First-principles data

1. La12PdAuIn4 (P-62m), under biaxial strain of -2.25% in the (0001) plane: BEEF-vdW volume 32.3 Å^3/atom
2. FePtNi14 (Amm2), ε_biax = -2.25% in the (100) plane, all other strains zero: HISS computed band gap 0.00 eV
3. TiSHI (R3m): SevenNet-l3i5+D3(BJ) (machine-learned potential) frequency of the lowest Γ-point optical mode (negative values denote imaginary frequencies) 136.1 1/cm
4. Ga6As3P2Sb (Cm), uniaxial strain ε = +2% along [001]: r2SCAN median energy of optical transitions 3.442 eV, energy difference ΔE with respect to the unstrained lattice 3.367 meV/atom, longitudinal stress in uniaxial tension (+) or compression (−) 2.463 GPa
5. ordered PbS0.25Se0.75 (P4/mmm): HSEsol computed band gap 0.60 eV
6. VP4 (C2/c), under biaxial strain of +1.5% in the (100) plane: r2SCAN volume 16.1 Å^3/atom
7. Ru2CoCu5 (P3m1): LDA (remark: doubtful: it includes the strain energy of another functional's geometry) enthalpy of formation 0.20 eV per atom
8. InAl6P7 (R3m): TASK harmonic average of the effective mass of holes over crystal directions 0.430 m_0